Relaxed structures from a DFT study of interstitial C at the C core of the 90° Shockley partial in SiC (F-43m)

They can include metastable forms and reference structures, such as a clean host or a free molecule. Learned potentials proposed many of the starting structures, and made any amorphous part.

The defect in the dipole's cell (C289Si288), relaxed in r2SCAN:
577
Lattice="15.0888 -15.1411 0.0158 16.9147 15.1411 -0.0209 0 0 12.3218" pbc="T T T"
C 15.701 -12.93 0.025
Si 17.449 -12.285 0.021
C 12.046 -10.422 0.016
C 17.388 -10.396 0.011
Si 13.829 -9.786 0.015
C 8.438 -7.876 0.013
C 13.821 -7.888 0.009
Si 15.606 -7.257 0.007
C 15.649 -5.364 0.005
Si 22.705 -4.778 0.008
Si 6.603 -4.691 0.011
Si 12.092 -4.719 0.003
C 22.765 -2.896 0.003
C 6.531 -2.8 0.008
C 12.197 -2.826 0.001
C 17.547 -2.841 0
Si 2.886 -2.192 0.016
Si 14.036 -2.2 0.003
C 2.632 -0.306 0.041
C 14.291 -0.316 0.004
Si 0.824 0.318 0.026
Si 6.054 0.365 0.019
C 16.265 2.211 -0.004
C 27.254 2.161 0.014
Si 23.518 2.791 0.008
Si 29.036 2.818 0.012
Si 12.815 2.897 -0.005
C 18.142 4.736 -0.005
C 23.531 4.708 -0.001
C 12.862 4.762 -0.006
Si 25.341 5.341 -0.004
Si 14.624 5.375 -0.005
Si 19.936 5.366 -0.005
C 14.638 7.25 -0.006
C 19.962 7.261 -0.004
Si 11.111 7.841 -0.007
Si 16.403 7.886 -0.007
Si 21.75 7.9 -0.003
C 11.1 9.696 -0.001
C 16.374 9.767 -0.009
C 21.733 9.797 -0.007
Si 12.846 10.344 -0.015
Si 18.135 10.411 -0.008
C 18.047 12.296 -0.01
Si 14.499 12.901 -0.014
Si 24.543 -2.34 0.088
Si 10.908 0.501 0.139
C 25.07 -0.539 0.416
C 26.54 -0.534 1.225
Si 8.81 0.508 1.168
C 9.413 -2.733 1.45
C 20.027 -10.36 1.531
C 11.124 -7.9 1.55
C 16.487 -7.888 1.546
C 21.775 -7.869 1.533
Si 12.923 -7.266 1.55
Si 23.544 -7.28 1.543
Si 18.26 -7.246 1.542
C 12.967 -5.36 1.548
C 18.301 -5.361 1.541
C 23.549 -5.426 1.547
C 7.551 -5.295 1.547
Si 9.369 -4.663 1.509
Si 14.773 -4.734 1.546
Si 20.078 -4.734 1.538
C 14.884 -2.839 1.548
C 20.174 -2.849 1.536
Si 27.003 -2.341 1.511
Si 11.339 -2.154 1.527
Si 16.702 -2.203 1.54
Si 21.954 -2.231 1.536
C 16.939 -0.316 1.531
C 22.187 -0.345 1.503
Si 18.764 0.318 1.508
C 3.258 2.231 1.54
C 13.639 2.218 1.537
C 18.94 2.206 1.523
C 8.442 2.322 1.466
Si 26.212 2.731 1.537
Si 15.414 2.849 1.537
Si 20.762 2.823 1.516
Si 4.977 2.909 1.519
Si 10.193 2.947 1.521
C 15.489 4.734 1.536
C 20.829 4.724 1.529
C 26.22 4.667 1.533
C 10.215 4.796 1.531
Si 6.692 5.411 1.506
Si 11.987 5.374 1.533
Si 17.267 5.37 1.535
Si 22.633 5.354 1.54
C 11.993 7.233 1.534
C 17.29 7.257 1.535
C 22.658 7.268 1.537
Si 13.752 7.866 1.534
Si 19.069 7.896 1.535
C 13.726 9.738 1.531
C 19.046 9.788 1.534
Si 15.475 10.39 1.529
Si 20.824 10.436 1.534
C 15.391 12.261 1.522
Si 17.12 12.93 1.529
C 16.9 14.815 1.525
C 13.016 -12.971 1.57
Si 14.785 -12.318 1.568
C 14.72 -10.422 1.555
Si 11.113 -9.826 1.557
Si 16.492 -9.778 1.552
Si 7.54 -7.227 1.556
Si 25.317 -4.865 1.569
C 25.318 -3.048 1.596
C 3.834 -2.811 1.558
Si 5.616 -2.141 1.571
C 5.346 -0.254 1.616
C 11.753 -0.301 1.589
Si 3.488 0.345 1.571
Si 13.495 0.326 1.558
Si 23.975 0.264 1.619
Si 30.145 0.266 1.581
C 24.327 2.148 1.569
C 9.089 -0.276 2.893
Si 8.602 -2.105 3.022
Si 7.573 2.952 3.014
C 7.575 4.807 3.038
C 15.707 -12.935 3.098
Si 17.455 -12.288 3.097
C 11.995 -10.496 3.095
C 17.39 -10.4 3.089
Si 13.797 -9.824 3.092
Si 19.146 -9.751 3.081
C 8.433 -7.889 3.095
C 13.806 -7.914 3.088
C 19.138 -7.871 3.08
Si 15.597 -7.269 3.085
Si 10.229 -7.243 3.084
Si 20.905 -7.246 3.075
C 15.646 -5.373 3.084
C 20.932 -5.37 3.079
C 10.256 -5.31 3.072
Si 22.701 -4.771 3.081
Si 12.08 -4.712 3.087
Si 17.436 -4.732 3.081
Si 6.654 -4.635 3.093
C 22.76 -2.891 3.082
C 27.875 -2.915 3.082
C 12.166 -2.811 3.096
C 17.547 -2.842 3.08
C 6.652 -2.668 3.093
Si 24.522 -2.298 3.097
Si 2.875 -2.196 3.092
Si 14.024 -2.195 3.089
Si 19.342 -2.207 3.075
C 24.684 -0.412 3.12
C 29.358 -0.404 3.079
C 2.635 -0.307 3.092
C 14.291 -0.311 3.11
C 19.567 -0.32 3.071
Si 26.549 0.167 3.064
Si 0.826 0.311 3.082
Si 10.86 0.345 3.09
Si 16.095 0.323 3.085
Si 21.369 0.309 3.06
C 27.046 2.06 3.088
C 11.008 2.237 3.057
C 16.272 2.211 3.075
C 21.61 2.194 3.08
C 5.819 2.356 3.07
Si 28.938 2.694 3.079
Si 18.069 2.845 3.069
Si 23.448 2.811 3.104
Si 12.782 2.852 3.072
C 12.842 4.732 3.075
C 18.149 4.737 3.073
C 23.512 4.712 3.094
Si 25.327 5.321 3.081
Si 9.338 5.401 3.066
Si 14.614 5.359 3.075
Si 19.943 5.368 3.074
C 14.63 7.239 3.074
C 9.339 7.254 3.069
C 19.972 7.27 3.074
Si 11.114 7.831 3.077
Si 16.398 7.88 3.074
Si 21.766 7.914 3.078
C 11.108 9.675 3.083
C 16.368 9.762 3.072
C 21.764 9.833 3.073
Si 12.843 10.347 3.072
Si 18.13 10.407 3.072
C 18.038 12.292 3.068
Si 14.501 12.923 3.066
Si 6.017 0.506 3.217
Si 8.106 0.514 4.25
C 8.434 2.326 4.548
C 13.013 -12.973 4.632
Si 14.785 -12.32 4.63
C 14.719 -10.424 4.631
C 20.025 -10.357 4.629
Si 11.109 -9.829 4.63
Si 16.492 -9.779 4.627
C 11.121 -7.904 4.623
C 16.486 -7.888 4.625
C 21.777 -7.87 4.613
Si 12.921 -7.27 4.625
Si 23.545 -7.279 4.62
Si 7.538 -7.233 4.635
Si 18.26 -7.245 4.62
C 12.967 -5.367 4.621
C 18.3 -5.36 4.621
C 23.55 -5.421 4.621
C 7.549 -5.302 4.632
Si 25.317 -4.864 4.625
Si 9.365 -4.668 4.623
Si 14.773 -4.738 4.622
Si 20.077 -4.733 4.617
C 25.324 -3.03 4.621
C 3.816 -2.83 4.625
C 14.886 -2.846 4.622
C 20.172 -2.847 4.62
C 9.405 -2.737 4.619
Si 16.698 -2.205 4.619
Si 21.949 -2.23 4.613
Si 5.581 -2.142 4.63
C 16.928 -0.319 4.621
C 22.176 -0.346 4.632
Si 13.428 0.336 4.645
Si 18.723 0.322 4.613
Si 23.973 0.266 4.606
Si 30.171 0.265 4.564
C 3.251 2.231 4.625
C 13.627 2.218 4.617
C 18.923 2.211 4.617
Si 26.209 2.724 4.643
Si 15.412 2.844 4.614
Si 20.734 2.84 4.623
Si 4.973 2.914 4.621
Si 10.189 2.903 4.595
C 15.487 4.731 4.615
C 20.82 4.734 4.623
C 26.215 4.659 4.63
C 10.212 4.77 4.602
Si 6.693 5.407 4.588
Si 11.981 5.367 4.617
Si 17.267 5.366 4.614
Si 22.626 5.353 4.635
C 11.989 7.231 4.622
C 17.289 7.253 4.614
C 22.656 7.266 4.624
Si 13.752 7.861 4.615
Si 19.067 7.891 4.615
C 13.727 9.733 4.615
C 19.042 9.781 4.611
Si 15.478 10.387 4.614
Si 20.818 10.426 4.612
C 15.395 12.259 4.613
Si 17.127 12.928 4.609
C 16.928 14.816 4.612
Si 27.032 -2.359 4.65
Si 11.295 -2.158 4.65
C 5.171 -0.28 4.683
C 11.57 -0.271 4.694
Si 3.425 0.336 4.65
C 24.317 2.14 4.676
C 26.626 -0.551 4.882
C 25.271 -0.504 5.749
C 7.829 -0.282 5.96
C 10.27 -5.337 6.15
Si 8.323 -2.137 6.093
Si 27.666 0.259 6.143
C 5.871 2.261 6.145
Si 29.028 2.817 6.15
Si 7.583 2.94 6.1
C 7.575 4.798 6.123
Si 9.341 5.392 6.139
C 9.34 7.25 6.143
C 15.704 -12.93 6.175
Si 17.452 -12.285 6.174
C 12.037 -10.428 6.173
C 17.39 -10.395 6.168
Si 13.824 -9.789 6.17
Si 19.142 -9.738 6.161
C 8.432 -7.889 6.178
C 13.817 -7.891 6.168
C 19.137 -7.862 6.16
Si 10.233 -7.253 6.163
Si 15.604 -7.258 6.166
Si 20.906 -7.246 6.154
C 15.646 -5.366 6.165
C 20.933 -5.369 6.157
Si 22.705 -4.786 6.158
Si 6.603 -4.692 6.171
Si 12.089 -4.723 6.161
Si 17.434 -4.731 6.161
C 27.892 -2.954 6.191
C 22.766 -2.891 6.154
C 6.53 -2.801 6.168
C 12.194 -2.829 6.16
C 17.54 -2.842 6.162
Si 24.538 -2.414 6.152
Si 2.888 -2.193 6.176
Si 14.031 -2.202 6.162
Si 19.331 -2.206 6.157
C 29.425 -0.359 6.157
C 2.638 -0.307 6.203
C 14.285 -0.318 6.163
C 19.547 -0.319 6.159
Si 0.835 0.318 6.175
Si 16.078 0.322 6.154
Si 21.352 0.307 6.15
Si 6.054 0.365 6.179
C 27.24 2.134 6.161
C 16.263 2.209 6.158
C 21.601 2.191 6.174
C 11.065 2.347 6.15
Si 18.058 2.848 6.159
Si 23.443 2.779 6.214
Si 12.817 2.896 6.156
C 18.142 4.736 6.159
C 23.514 4.693 6.187
C 12.863 4.761 6.158
Si 25.326 5.321 6.168
Si 14.626 5.373 6.156
Si 19.934 5.367 6.164
C 14.639 7.248 6.156
C 19.961 7.26 6.16
Si 11.107 7.85 6.162
Si 16.404 7.883 6.156
Si 21.75 7.896 6.163
C 11.092 9.717 6.175
C 16.375 9.764 6.155
C 21.733 9.794 6.155
Si 12.854 10.328 6.165
Si 18.137 10.409 6.153
C 18.049 12.294 6.152
Si 14.515 12.89 6.15
Si 10.909 0.5 6.298
C 25.423 -0.312 7.134
Si 8.811 0.508 7.328
C 9.412 -2.734 7.61
C 8.443 2.323 7.626
C 13.049 -12.939 7.712
Si 14.813 -12.297 7.714
C 14.733 -10.407 7.711
C 20.029 -10.359 7.689
Si 11.127 -9.808 7.715
Si 16.502 -9.771 7.708
C 11.126 -7.891 7.708
C 16.49 -7.883 7.705
C 21.779 -7.87 7.691
Si 12.927 -7.258 7.709
Si 23.551 -7.282 7.697
Si 7.54 -7.229 7.718
Si 18.261 -7.247 7.702
C 12.966 -5.356 7.708
C 18.297 -5.363 7.701
C 23.553 -5.425 7.699
C 7.551 -5.296 7.707
Si 25.302 -4.812 7.74
Si 9.368 -4.664 7.668
Si 14.772 -4.732 7.706
Si 20.072 -4.746 7.699
C 20.164 -2.859 7.692
C 3.836 -2.81 7.719
C 14.877 -2.839 7.709
Si 21.941 -2.268 7.7
Si 27.027 -2.336 7.725
Si 11.337 -2.155 7.687
Si 16.69 -2.203 7.702
Si 5.619 -2.14 7.731
C 22.188 -0.377 7.654
C 26.794 -0.435 7.659
C 11.751 -0.302 7.749
C 16.901 -0.316 7.704
Si 3.493 0.347 7.731
Si 13.492 0.324 7.719
Si 18.702 0.324 7.692
Si 30.224 0.308 7.694
C 3.259 2.233 7.698
C 13.638 2.215 7.698
C 18.922 2.211 7.705
Si 26.28 2.728 7.713
Si 15.412 2.848 7.7
Si 20.744 2.836 7.716
Si 4.979 2.909 7.678
Si 10.194 2.949 7.682
C 15.489 4.733 7.697
C 20.822 4.731 7.711
C 26.234 4.662 7.701
C 10.215 4.799 7.691
Si 22.632 5.345 7.724
Si 6.695 5.41 7.664
Si 11.986 5.379 7.695
Si 17.266 5.37 7.699
C 11.992 7.242 7.7
C 17.291 7.257 7.697
C 22.659 7.262 7.707
Si 13.757 7.861 7.7
Si 19.069 7.897 7.698
C 13.734 9.731 7.704
C 19.048 9.789 7.696
Si 15.482 10.387 7.696
Si 20.826 10.437 7.695
C 15.401 12.271 7.695
Si 17.136 12.928 7.691
C 16.925 14.818 7.694
C 25.276 -2.918 7.781
C 5.348 -0.252 7.778
C 24.363 2.113 7.776
Si 23.908 0.26 8.118
C 9.088 -0.276 9.053
C 17.392 -10.399 9.249
Si 19.146 -9.756 9.241
C 13.824 -7.886 9.248
C 19.133 -7.882 9.24
Si 15.608 -7.255 9.246
Si 20.896 -7.267 9.235
Si 10.235 -7.232 9.246
C 15.649 -5.365 9.244
C 20.91 -5.407 9.237
C 10.258 -5.304 9.232
Si 22.677 -4.839 9.239
Si 12.082 -4.707 9.248
Si 17.435 -4.732 9.241
C 22.689 -3.011 9.232
C 17.54 -2.844 9.238
Si 19.33 -2.218 9.234
Si 8.603 -2.104 9.183
C 19.543 -0.328 9.222
C 29.369 -0.335 9.215
Si 0.842 0.323 9.247
Si 21.338 0.274 9.197
Si 27.552 0.287 9.212
C 11.007 2.238 9.218
C 16.265 2.212 9.242
C 27.262 2.174 9.236
C 5.818 2.358 9.231
Si 29.048 2.829 9.232
Si 12.781 2.851 9.233
Si 18.058 2.851 9.242
Si 7.573 2.953 9.175
C 12.842 4.731 9.234
C 18.144 4.742 9.239
C 7.576 4.81 9.199
Si 25.347 5.332 9.245
Si 9.34 5.406 9.226
Si 14.615 5.357 9.237
Si 19.937 5.376 9.244
C 14.634 7.235 9.237
C 9.34 7.262 9.23
C 19.97 7.276 9.239
Si 11.11 7.854 9.237
Si 16.4 7.88 9.237
Si 21.765 7.918 9.241
C 11.1 9.717 9.246
C 16.373 9.764 9.235
C 21.765 9.837 9.235
Si 12.85 10.35 9.241
Si 18.135 10.409 9.234
C 18.045 12.295 9.231
Si 14.509 12.914 9.228
C 15.713 -12.926 9.258
Si 17.462 -12.284 9.258
C 12.052 -10.417 9.254
Si 13.835 -9.781 9.252
C 8.438 -7.882 9.255
Si 6.655 -4.633 9.254
C 27.885 -2.91 9.258
C 12.165 -2.808 9.258
C 6.653 -2.666 9.254
Si 2.882 -2.194 9.254
Si 14.021 -2.194 9.253
C 2.641 -0.304 9.256
C 14.281 -0.31 9.277
Si 10.859 0.346 9.251
Si 16.08 0.325 9.257
C 21.643 2.165 9.253
Si 23.523 2.772 9.328
C 23.535 4.69 9.274
Si 24.368 -2.335 9.38
Si 6.018 0.507 9.379
C 23.841 -0.502 9.886
Si 8.107 0.515 10.412
C 22.311 -0.492 10.58
C 26.801 -0.373 10.706
C 8.433 2.327 10.71
C 13.042 -12.94 10.801
Si 14.81 -12.301 10.801
C 14.732 -10.409 10.794
C 20.025 -10.357 10.791
Si 11.149 -9.781 10.795
Si 16.501 -9.774 10.791
C 11.139 -7.873 10.786
C 16.489 -7.885 10.787
C 21.778 -7.872 10.776
Si 12.936 -7.25 10.788
Si 18.258 -7.251 10.782
Si 23.548 -7.277 10.788
Si 7.54 -7.226 10.794
C 12.975 -5.354 10.783
C 18.292 -5.371 10.781
C 23.553 -5.42 10.789
C 7.551 -5.298 10.793
Si 20.065 -4.76 10.778
Si 25.316 -4.827 10.806
Si 9.367 -4.664 10.785
Si 14.778 -4.731 10.785
C 25.305 -2.977 10.828
C 20.144 -2.884 10.775
C 3.818 -2.827 10.787
C 14.889 -2.842 10.785
C 9.405 -2.735 10.781
Si 21.916 -2.323 10.762
Si 26.994 -2.268 10.779
Si 11.295 -2.156 10.813
Si 16.702 -2.203 10.782
Si 5.583 -2.141 10.792
C 5.172 -0.278 10.845
C 16.934 -0.317 10.784
Si 3.427 0.338 10.816
Si 13.425 0.337 10.812
Si 18.734 0.322 10.769
Si 30.2 0.306 10.776
C 3.25 2.232 10.79
C 13.624 2.218 10.779
C 18.931 2.211 10.775
Si 15.407 2.846 10.778
Si 20.753 2.832 10.775
Si 26.345 2.818 10.798
Si 4.973 2.914 10.784
Si 10.188 2.905 10.756
C 15.485 4.732 10.778
C 20.825 4.732 10.779
C 26.275 4.719 10.781
C 10.211 4.772 10.763
Si 6.695 5.406 10.752
Si 11.981 5.369 10.773
Si 17.263 5.369 10.778
Si 22.632 5.359 10.792
C 11.99 7.234 10.773
C 17.289 7.255 10.776
C 22.658 7.271 10.78
Si 13.754 7.86 10.774
Si 19.066 7.895 10.778
C 13.732 9.732 10.772
C 19.043 9.784 10.774
Si 15.48 10.391 10.773
Si 20.819 10.429 10.773
C 15.398 12.278 10.767
Si 17.134 12.931 10.772
C 16.923 14.822 10.766
C 11.568 -0.27 10.857
C 24.558 2.152 10.861
Si 25.044 0.261 11.039
C 7.829 -0.281 12.121
Si 21.498 0.28 12.222
Si 19.141 -9.739 12.325
C 19.136 -7.864 12.323
Si 10.24 -7.244 12.327
Si 20.905 -7.247 12.317
C 20.932 -5.373 12.32
C 10.274 -5.33 12.313
Si 17.437 -4.731 12.323
C 27.881 -2.933 12.301
Si 19.346 -2.213 12.312
Si 8.324 -2.136 12.255
C 29.379 -0.351 12.311
C 19.631 -0.328 12.268
Si 16.09 0.323 12.317
Si 27.59 0.264 12.272
C 21.665 2.177 12.283
C 5.87 2.262 12.308
C 11.063 2.347 12.311
Si 18.061 2.847 12.313
Si 7.583 2.94 12.263
C 7.574 4.797 12.287
Si 9.339 5.392 12.303
C 9.339 7.249 12.31
